According to r2SCAN, a Zn atom (bonded to 5 O; 3.89 Å from the defect) at an O vacancy holding two H (charge 0; as two H on metals; the missing O was bonded to 3 Zn; nearest metals Zn at 1.6 Å, Zn at 2.1 Å, Zn at 2.3 Å, Zn at 3.1 Å and In at 3.7 Å) in amorphous phase of InGaZnO4 (270 K/ps quench) (remark: such values missed their lab check; a learned potential made the glass) has a ⁶⁷Zn NMR quadrupolar coupling parameter C_Q of -9.5 MHz and an EFG asymmetry parameter η of 0.63.